Simulation summary

YCu4Si2 (space group Cmmm), (150) surface; DFT (r2SCAN); surface energy γ: 1.48 J/m^2